Calculated properties

Calculations on SiSbTe3 (No. 148) with SevenNet-l3i5+D3(BJ) (machine-learned potential) yield a volume per atom of 31 Å³ per atom.
With r²SCAN-L, we obtain for TiSnSe2Te2 (No. 10) (remark: doubtful: it includes the strain energy of another functional's geometry) a formation enthalpy of -0.6 eV per atom.
Calculations on the point defect Si(B) in CdB2GeO6 (No. 148) (1/8 substitution) with revTPSS yield a theoretical largest spacing between adjacent energy levels near the Fermi level of 2.953 eV and a theoretical ε(lowest unoccupied) − ε(highest occupied) of 0.000 eV.
With r2SCAN, we obtain for Zn substituting for Ga in CaRh3Ga2 (P6/mmm) (1 in 12) a density of states N(E) averaged over approximately E_F ± 0.4 eV of 0.546 states/eV per atom.
With r2SCAN, we obtain for the point defect Ni(Al) in BaLaAl2Ge2 (No. 164) (1/8 substitution) (remark: doubtful) an energy of substitution of -0.3 eV.
With r2SCAN, we obtain for the point defect Sn(Ga) (site 1 of 2) in BaGa2O4 (No. 9) (1/8 substitution) a cell spin magnetic moment of 1 μB and a largest local spin magnetic moment μ_spin of 0.161 μB.
With HSE06, we obtain for HPbSeBr (No. 12) a theoretical largest spacing between adjacent energy levels near the Fermi level of 2.348 eV and a theoretical ε(lowest unoccupied) − ε(highest occupied) of 2.348 eV.
Calculations on the Sr2La4Sn3O2(101) surface (No. 139) (14.5 Å thick layer) with vdW-DF-C09 (remark: doubtful: it includes the strain energy of another functional's geometry) yield a surface formation energy of 1.0 J/m².